tetragonal ordered Hf0.5Ti0.5B2 [#119], (100)-oriented surface, 8.0 Å thick by HSE03 → computed E_gap 0.00 eV